Simulation summary

HgCaBaP₂ [P1] (ordered, space group P1, 50% unlike pairs) was studied in HSE06 (remark: doubtful: it includes the strain energy of another functional's geometry), where its total-energy difference E − E(ordered Cmc21) equals 91.75 meV atom⁻¹.